| formula | symmetry | case | method | result |
|---|---|---|---|---|
| TaMnCoGa | F-43m | - | DFT (r2SCAN) | lattice constant a 5.894 Å; density 11.82 g/cm³; mean distance to the nearest neighbour 2.552 Å; mean distance from Ga to its 8 nearest neighbours 2.552 Å |
| CoPt5 | Cmmm | (010) surface, 11.6 Å film | DFT (r2SCAN) | net magnetic moment 0.5 μB/atom |
| Co3 Fe3 Ni9 Pd1 | Pm | platinum dopant on a cobalt site (next to 1 Co, 2 Fe, 7 Ni and 2 Pd), 1 in 6 | DFT (r2SCAN) | density of states within about 0.4 eV of the Fermi level 0.797 states/eV per atom; spin polarisation near the Fermi level -66.40 %; net spin moment of the cell 40.97 μB; largest spin moment on one atom 3.144 μB |
| chalcopyrite silver aluminum sulfide | I-42d | tin dopant on a sulfur site, 12.5% Sn | DFT-PBEsol | lattice constant c 10.45 Å; mean distance from the doped site to its 4 nearest neighbours 2.648 Å; change in volume per atom 2.813 % |